With r2SCAN, we obtain for the (010) surface plane of monoclinic Hf3Ti7O20 (P2/c, no. 13) an ionization potential of 7.84 eV.

Calculations on the (0001) surface of rhombohedral Bi2Te3 (R-3m) with r²SCAN+rVV10 yield an ionization potential of 5.66 eV. In experiments on Bi2Te3 (R-3m), the ionisation energy is 5.3 eV (photoemission threshold).